Calculated properties

The reaction toluidine → C7H8N* + H* (by C-H scission, with the H going to the surface's N; toluidine = p-toluidine) on clean TiN(100) surface (1.16 nm² cell) was studied in r2SCAN+rVV10, where its Bader charge on the reacting Ti atom in the transition state equals 1.86 e, its Bader charge on the reacting N atom in the transition state equals -1.74 e, its Bader charge on the reacting C atom in the transition state equals -0.29 e and its Bader charge on the reacting H atom in the transition state equals 0.32 e.

The reaction C6H11O* + H* → C6H12O at a full inhibitor layer of 3-hexyne (bound by hexyne + H* → C6H11*; 2.7 per nm²) on amorphous TiO2 with 4.1 OH per nm² (1.46 nm² cell) was studied in r2SCAN+rVV10 (remark: one patch of a glass that a learned potential made), where its Bader charge on the reacting Ti atom in the transition state equals 2.30 e and its Bader charge on the reacting H atom in the transition state equals 0.65 e.

Within r2SCAN+rVV10, the reaction Ru(chd)(CO)3 → C9H7O3Ru* + H* (by C-H scission; Ru(chd)(CO)3 = tricarbonyl(1,3-cyclohexadiene)ruthenium) on clean C54-TiSi₂(001) (1.57 nm² cell) (remark: the slab has a lower form) is found to have a Bader charge on the reacting Ti atom in the transition state of 1.38 e, a Bader charge on the reacting C atom in the transition state of -0.45 e and a Bader charge on the reacting H atom in the transition state of -0.42 e.